Calculated properties

We ran DFT-r2SCAN on Hf3Fe8Sn (R3m) and found that its shear elastic modulus is 87.3 GPa, its Young modulus is 221 GPa, its Poisson ratio (ν) is 0.26, its crystallographic density D_x is 10.5 g cm⁻³, its bulk modulus is 157 GPa and its universal elastic anisotropy (A_U) is 0.17.

We ran DFT-r2SCAN on W₂PdPt₃ (Pmm2, orthorhombic) and found that its theoretical band gap with SOC is 0.00 eV.